Computed values

amorphous InGaZnO4 of low density (5.24 g/cm³), In atom (bonded to 6 O; to 5 O without the defect; 2.53 Å from the defect) at interstitial H (charge -1; as a hydroxyl; nearest metals In at 2.4 Å, In at 2.5 Å, Zn at 2.6 Å, Zn at 2.8 Å and Ga at 3.1 Å) by HSE06 on r²SCAN geometries (remark: such values missed their lab check, which had only other elements; a learned potential made the glass; metals trap two of the electrons, and in HSE06 such forms are almost never as stable as charge +1; includes a lasting rearrangement of the glass) => quadrupole coupling C_Q of ¹¹⁵In -205 MHz